Calculated properties

NiCl2(10-14), top Ni atom (originally bonded to 5 Cl) carrying 1 OH (the surface has 1 Cl fewer), 1.44 nm² cell; r2SCAN+rVV10; Ni Bader charge: 1.16 e; overall QTAIM (Bader) charge of the ligands: -0.60 e; outward atomic displacement of Ni: -0.18 angstrom; shortest bond distance from the Ni atom to the surface: 2.31 angstrom; number of bonds anchoring the nickel atom to the surface that remain: 4